Computed values

| crystal | space group | case | method | remark | ZPE-uncorrected E_bind(O_i–vacancy) with attraction taken as positive [eV] | Eb(O–vacancy) for interstitial O (positive = bound, incl. r²SCAN ZPE) [eV] |
|---|---|---|---|---|---|---|
| TiRu | Pm-3m | O bound to the Ru vacancy, O coordinated by 1 Ru and 4 Ti | RPBE on rescaled r2SCAN geometries | not checked against measurements | 2.39 | 2.38 |